First-principles data

orthorhombic BaGe2, P_Ge center by the study of a defect (r²SCAN, against HSE06's band edges) -> defect formation energy (DFE) with EF at the center of the band gap, under defect-favoring growth conditions 0.37 eV
YSnO2F (P4/nmm, #129), H_i center by the study of a defect (r²SCAN+rVV10, against HSE06's band edges) -> defect formation energy (DFE) with EF at the center of the band gap, under defect-favoring growth conditions 1.59 eV
AgHg2GaTe4 (I-42m, #121), H_i center by the study of a defect (r²SCAN, against HSE06's band edges) -> defect formation energy (DFE) with EF at the center of the band gap, under defect-favoring growth conditions 1.28 eV
CaIn2O4 (Fd-3m), interstitial H by the study of a defect (r²SCAN, against HSE06's band edges) -> defect formation energy (DFE) with EF at the center of the band gap, under defect-favoring growth conditions 0.33 eV
BeAlGeN3 (Cmc2_1, #36), B_Ge center by the study of a defect (r²SCAN, against HSE06's band edges, with one trapped carrier's self-interaction removed) -> defect formation energy (DFE) with EF at the center of the band gap, under defect-favoring growth conditions 1.64 eV
CuBe2GaTe4 (I-42m), Cu vacancy by the study of a defect (r²SCAN, against HSE06's band edges) -> defect formation energy (DFE) with EF at the center of the band gap, under defect-favoring growth conditions -0.15 eV
chalcopyrite CdSiAs2, H_i center by the study of a defect (r²SCAN, against HSE06's band edges) -> defect formation energy (DFE) with EF at the center of the band gap, under defect-favoring growth conditions 1.66 eV
B7AsP6 (R3m, #160), H_i center by the study of a defect (r²SCAN, against HSE06's band edges) -> defect formation energy (DFE) with EF at the center of the band gap, under defect-favoring growth conditions 3.10 eV
monoclinic BaBiO3 (C2/m, #12), H_i center by the study of a defect (r²SCAN, against HSE06's band edges) -> defect formation energy (DFE) with EF at the center of the band gap, under defect-favoring growth conditions 0.78 eV
CaGeO3 (I41/a), N on O's site by the study of a defect (r²SCAN, against HSE06's band edges) -> defect formation energy (DFE) with EF at the center of the band gap, under defect-favoring growth conditions 2.73 eV
CaAgSF (Pccm, #49), Na_Ca center by the study of a defect (r²SCAN+rVV10, against HSE06's band edges) -> defect formation energy (DFE) with EF at the center of the band gap, under defect-favoring growth conditions -0.26 eV
ordered Cs0.75K0.25Au (P4/mmm, #123), Ca_K center by the study of a defect (r²SCAN+rVV10, against HSE06's band edges) -> defect formation energy (DFE) with EF at the center of the band gap, under defect-favoring growth conditions 0.02 eV
Ge3Si37C40 (Cm), B on C's site by the study of a defect (r²SCAN+rVV10, against HSE06's band edges) -> defect formation energy (DFE) with EF at the center of the band gap, under defect-favoring growth conditions 1.57 eV
Ca2SnSe3 (C2/m, #12), H_i center by the study of a defect (r²SCAN, against HSE06's band edges) -> defect formation energy (DFE) with EF at the center of the band gap, under defect-favoring growth conditions 1.69 eV
Cu2HgTeI2 (P3_1, #144), H_i center by the study of a defect (r²SCAN+rVV10, against HSE06's band edges) -> defect formation energy (DFE) with EF at the center of the band gap, under defect-favoring growth conditions 1.61 eV
Zn3Se2S (Imm2, #44), Li_Zn center by the study of a defect (r²SCAN+rVV10, against HSE06's band edges, with one trapped carrier's self-interaction removed) -> defect formation energy (DFE) with EF at the center of the band gap, under defect-favoring growth conditions -0.12 eV